DFT results

[r2SCAN+rVV10 with HSE06 band edges] monolayer HfSeS stacked on monolayer PdSe₂ (remark: this method failed a lab check: barrier for holes): valence band lineup (bottom layer measured from the top layer) = 0.133 eV
[r2SCAN+rVV10] tetragonal BaTe₂ (101) grown on monoclinic TaON (111̄): separation work = 0.938 J m-2, shortest interatomic distance across the interface = 2.61 Å, interface dipole potential = -0.961 eV
[HSE06 + SOC] GaAs/In0.4375Al0.4375Ga0.125P on GaAs(001): valence band lineup (first layer measured from the second layer) = 0.724 eV, calculated energy gap of the first layer = 1.30 eV
[r2SCAN+rVV10] P-Ti₃AlC (100) grown on cubic BaZrO₃ (100) (remark: this method failed a lab check: work of separation): separation work = 3.22 J m-2